compound	symmetry	system	theory	remark	result
a-Si3N4 with coverages of 4.3 nm⁻² for F and 4.3 nm⁻² for NH	-	etch step (*N)2(*NH)SiF + HF(g) + NH3(g) → (*N)2SiF2···*NH2 + NH3(g) (HF adding across the Si-N back bond (to *NH), with NH3 as the proton's relay), reactive Si (initial bond lengths to F, N, N, N of 1.59, 1.69, 1.80, 1.84 Å), 1.16 nm² supercell	HSE06-D3(BJ)//r²SCAN+rVV10	not checked against measurements; one patch of a glass that a learned potential made; one site of one small amorphous model; the surface is metastable, as it has a lower form	co-adsorption energy of the two reactant molecules (negative if bound) -1.38 eV
gaseous RhF2(NH2)	-	name: amidodifluororhodium	binary-encounter-Bethe (BEB) theory on G0W0 levels//ωB97X-D3(BJ)	not checked against measurements; a ground state's spin is unsure	total ionisation cross section σ_ion for 12 eV electrons 0.267 Å²; total ionisation cross section σ_ion for 15 eV electrons 1.15 Å²; total ionisation cross section σ_ion for 20 eV electrons 3.29 Å²; total ionisation cross section σ_ion for 30 eV electrons 6.50 Å²; total ionisation cross section σ_ion for 50 eV electrons 9.55 Å²; total ionisation cross section σ_ion for 70 eV electrons 10.6 Å²
gas-phase reaction Rh(Me-amd)(CO)2 + HI → RhH(Me-amd)I(CO)2	-	Me-amd: N,N'-dimethylacetamidinate	ωB97M-V//ωB97X-D3(BJ)	this method missed its lab check on transition metals' reaction enthalpies; the path may end in a higher isomer of the product	enthalpy of reaction at 298 K -61.9 kJ mol⁻¹; reaction Gibbs free energy (T = 100 °C, p = 1 bar) -1.2 kJ mol⁻¹; reaction Gibbs free energy (T = 200 °C, p = 1 bar) 15.3 kJ mol⁻¹; reaction Gibbs free energy (T = 300 °C, p = 1 bar) 31.7 kJ mol⁻¹; reaction Gibbs free energy (T = 400 °C, p = 1 bar) 48.0 kJ mol⁻¹
sapphire (aluminium oxide)	-	Cl_O-F_O, charge -1, spin 1/2, about C1 symmetry, nucleus: Cl with 4 Al at 2.20 to 2.43 Å and 1 F at 2.37 Å, part of the defect, 2.43 Å from the atom with the most spin	HSE06	this charge is never the stable one; the isotropic part lacks core polarization; in a test radical the isotropic part was over 25% off the all-electron value	smallest-magnitude principal value of the ³⁵Cl hyperfine tensor 18.4 MHz; ³⁵Cl A-tensor eigenvalue with the middle absolute value 18.7 MHz; largest-magnitude principal component of A(³⁵Cl) 22.9 MHz
cubic trinickel silicide (Ni3Si)	Pm-3m	Ru_Si, chemical potentials bounded by the elemental phases or spontaneous vacancy formation, competing compounds not considered	r2SCAN	not checked against measurements	Ru impurity formation energy in the Ni-rich limit, referenced to bulk Ru 1.35 eV; Ru impurity formation energy in the Si-rich limit, referenced to bulk Ru 3.09 eV
SrO-terminated (001) surface of tetragonal SrTiO3, bare before adsorbing 2.5 HBr per nm²	-	removal of one surface atom as SrBr2(g), 1.21 nm² surface cell	rev-vdW-DF2//r²SCAN+rVV10	not checked against measurements; an upper bound	lowest removal energy found among the sites, with any ligands supplied by the surface 4.14 eV
bilayer van der Waals heterostructure of MgCl2 on GaS with parallel AbbA CaB stacking	-	stacking order: bottom → top, anions: uppercase, in-plane lattices: strained to match	rev-vdW-DF2	not checked against measurements	stacking energy relative to AbbA BcA -0.23 meV per unit cell; interlayer distance between facing atomic planes 3.131 angstrom; electrostatic potential difference (vacuum above minus vacuum below) 102.3 mV; interlayer C-mode frequency (rigid-layer approximation) 18.2 cm⁻¹; interlayer breathing mode of rigid layers 36.9 cm⁻¹
trigonal Pt2Al3	P-3m1	free-standing (01-12) nanofilm (thickness 0.21 nm), conduction along [2-1-10] at 300 K, 3 atomic planes thick	RPBE on rescaled r²SCAN geometries	not checked against measurements	ballistic-limit G/W (chemical potential shift Δμ = -0.2 eV) 3.31 G₀/nm; ballistic-limit G/W (chemical potential shift Δμ = -0.1 eV) 3.53 G₀/nm; ballistic-limit G/W (chemical potential shift Δμ = +0.1 eV) 3.81 G₀/nm; ballistic-limit G/W (chemical potential shift Δμ = +0.2 eV) 4.03 G₀/nm